First-principles data

Task: estimate the r²SCAN-L result for Zr₂AlSb₃ (P4̄m2).
Answer: average DOS within approximately ±0.2 eV of the Fermi level 0.363 states/eV per atom

Q: What does MACE-MPA-0 (machine-learned potential) give for CdGaAsS (R3m)?
A: The formation energy from the elements is -0.48 eV/atom.

Q: What does DFT-LDA give for SrCaCdGa (F4̄3m) (remark: without LO-TO splitting)?
A: The highest phonon wavenumber at q = 0 (without LO–TO splitting) is 161 cm-1.

Q: What does MACE-MPA-0 (machine-learned potential) give for MoCo (P4/mmm) (on the lattice of MoIr)?
A: The lowest ω_opt(Γ) (< 0 if imaginary) is 98.33 cm-1.